At the scalar-relativistic r2SCAN level, the Sc + Br system (two neutral atoms in free space) (lowest-lying state found, taken as positive with the positive pole at Br) shows an electric dipole moment at an internuclear distance of 0.6 Å of -2.77 D, an electric dipole moment at an internuclear distance of 0.7 Å of -2.30 D, an electric dipole moment at an internuclear distance of 0.8 Å of -1.74 D, an electric dipole moment at an internuclear distance of 0.9 Å of -1.22 D, an electric dipole moment at an internuclear distance of 1 Å of 0.39 D and an electric dipole moment at an internuclear distance of 1.1 Å of 0.34 D.

At the ωB97M-V without VV10//ωB97X-D3(BJ) level, gaseous Mg(EtCp)2 (name: bis(ethylcyclopentadienyl)magnesium) shows a net dipole moment of 0.74 D.